{"compound": "HfTeSe", "space_group": "C2/m", "method": "r2SCAN+rVV10", "calculated bandgap [eV]": 0.1}
{"compound": "ScMnCo4Al2", "space_group": "I41/amd", "method": "r²SCAN", "calculated bandgap [eV]": 0.0}